DFT results

* B on Si's site near the interface of nitrided SiO2 on 4H-SiC(11-20), 1.9 Å into the 4H-SiC from interface 1: DFT-HSE06 (remark: one site in one model; this method missed its lab check) thermodynamic transition level ε(+1/0) relative to the 4H-SiC valence band maximum 0.20 eV, thermodynamic transition level ε(0/-1) relative to the 4H-SiC valence band maximum 0.67 eV